CoNi₃Si₄ (cobalt nickel silicide) (P2₁/m), (100) surface, 7.7 Å thick film by vdW-DF-cx (remark: doubtful: it includes the strain energy of another functional's geometry) → surface energy per unit area 2.26 J/m2
AlCu (R-3m), (11-20) surface, 7.0 Å film by LDA (remark: doubtful: it includes the strain energy of another functional's geometry) → surface energy per unit area 1.35 J/m2
orthorhombic ZnGeN2 (Pna21), (100) surface, 8.1 Å film by LDA → surface energy per unit area 1.97 J/m2
Ti₂VCN₂ (101̄0) surface (P3̄m1), 10.4 Å thick film by LDA (remark: doubtful: it includes the strain energy of another functional's geometry) → surface energy per unit area 3.11 J/m2